post-reactive complex in the gas-phase reaction of ScHBr2 with H2 to give ScH2Br and HBr, S = 0; PBE0-D3(BJ)//ωB97X-D3(BJ) (remark: not checked against measurements); enthalpy at 298 K with respect to the infinitely separated reactants 162.9 kJ mol⁻¹
product complex of the gas-phase ligand exchange TiHCpCl2 + SiH4 → TiH2CpCl + SiH3Cl, S = 0; ωB97M-V//ωB97X-D3(BJ) (remark: not checked against measurements); enthalpy at 298 K with respect to the infinitely separated reactants 52.2 kJ mol⁻¹
an intermediate of the gas-phase silylation IrCl3 + SiH2Cl2 → Ir(SiHCl2)Cl2 + HCl, triplet, whose only reacting bonds are the old Ir-Cl and the new Ir-Si; PBE0-D3(BJ)//ωB97X-D3(BJ) (remark: not checked against measurements; strong spin-orbit coupling is left out); enthalpy at 298 K with respect to the infinitely separated reactants -107.1 kJ mol⁻¹
reactant complex of the gas-phase reaction Zr(N(CH3)2)4 + C6H5OH → Zr(OC6H5)(N(CH3)2)3 + HN(CH3)2, singlet; second reactant: a molecular model of a phenolic hydroxyl; surface modeled: an oxidised carbon mask, or a resist; PW6B95-D3(BJ)//ωB97X-D3(BJ) (remark: not checked against measurements); enthalpy at 298 K with respect to the infinitely separated reactants -43.4 kJ mol⁻¹
post-reactive complex in the gas-phase reaction of ScHCl2 with H2 to give ScH2Cl and HCl, S = 0; PW6B95-D3(BJ)//ωB97X-D3(BJ) (remark: not checked against measurements); enthalpy at 298 K with respect to the infinitely separated reactants 167.4 kJ mol⁻¹
reactant complex of the gas-phase protolysis Hf(N(CH3)2)3Cp + CH3OH → Hf(N(CH3)2)3(CH3O) + CpH, S = 0; PBE0-D3(BJ)//ωB97X-D3(BJ) (remark: not checked against measurements); enthalpy at 298 K with respect to the infinitely separated reactants -27.8 kJ mol⁻¹
post-reactive complex in the gas-phase reaction of Pt(CH2CHCH2)2 with HBr to give Pt(CH2CHCH2)Br and CH3CHCH2, S = 0; r2SCAN-D4//ωB97X-D3(BJ) (remark: not checked against measurements); enthalpy at 298 K with respect to the infinitely separated reactants -133.7 kJ mol⁻¹
product complex of the gas-phase abstraction Ni(acac)2 + NH2 → Ni(CH3C(O)CHC(CH2)O)(acac) + NH3, quartet; acac: acetylacetonate; PBE0-D3(BJ)//ωB97X-D3(BJ) (ωB97X-V for some structures) (remark: not checked against measurements; a ground state's spin is unsure); enthalpy at 298 K with respect to the infinitely separated reactants -124.0 kJ mol⁻¹
post-reactive complex in the gas-phase reaction of InF3 with PH3 to give In(PH2)F2 and HF, S = 0; PW6B95-D3(BJ)//ωB97X-D3(BJ) (remark: not checked against measurements); enthalpy at 298 K with respect to the infinitely separated reactants -92.7 kJ mol⁻¹
the product complex of the gas-phase ligand exchange ZrHF3 + SiH4 → ZrH2F2 + SiH3F, singlet; r2SCAN-D4//ωB97X-D3(BJ) (remark: not checked against measurements); enthalpy at 298 K with respect to the infinitely separated reactants 74.0 kJ mol⁻¹
the product complex of the gas-phase ligand exchange TaH2I3 + AlH3 → TaH3I2 + AlH2I, singlet; PBE0-D3(BJ)//ωB97X-D3(BJ) (remark: not checked against measurements); enthalpy at 298 K with respect to the infinitely separated reactants -173.8 kJ mol⁻¹
reactant complex of the gas-phase reaction Ru(C2H5)Cp(CO)2 + Si(O)(OSiH3)2 → Ru(OSi(OSiH3)2(CH2CH3))Cp(CO)2, singlet; second reactant: a molecular model of a silanone, which is an Si=O; surface modeled: silica; ωB97M-V//ωB97X-D3(BJ) (remark: not checked against measurements); enthalpy at 298 K with respect to the infinitely separated reactants -49.9 kJ mol⁻¹
the product complex of the gas-phase ligand exchange MoO2I2 + Al(N(CH3)2)3 → MoO2(N(CH3)2)I + Al(N(CH3)2)2I, singlet; PW6B95-D3(BJ)//ωB97X-D3(BJ) (remark: not checked against measurements); enthalpy at 298 K with respect to the infinitely separated reactants -218.7 kJ mol⁻¹
intermediate of the gas-phase ligand exchange Co(acac)2 + BCl3 → Co(acac)Cl + BCl2OC(CH3)(CHC(CH3)(O)), quartet, with both the old and the new bonds; acac: acetylacetonate; PW6B95-D3(BJ)//ωB97X-D3(BJ) (remark: not checked against measurements); enthalpy at 298 K with respect to the infinitely separated reactants -84.0 kJ mol⁻¹
an intermediate of the gas-phase protolysis Mo(CH2CHCH2)4 + HI → Mo(CH2CHCH2)3I + CH3CHCH2, singlet, whose only reacting bonds are the old Mo-C and the new H-C; ωB97M-V//ωB97X-D3(BJ) (remark: not checked against measurements); enthalpy at 298 K with respect to the infinitely separated reactants 21.0 kJ mol⁻¹
reactant-side complex on the gas-phase abstraction pathway from Si(OCH3)4 + Br to Si(OCH2)(OCH3)3 + HBr, doublet spin state; r2SCAN-D4//ωB97X-D3(BJ) (remark: not checked against measurements); enthalpy at 298 K with respect to the infinitely separated reactants -23.2 kJ mol⁻¹